Calculated properties

DFT-r2SCAN run on Ti4Ni2P5 (R-3m, rhombohedral) finished: volume = 14.6 Å³ per atom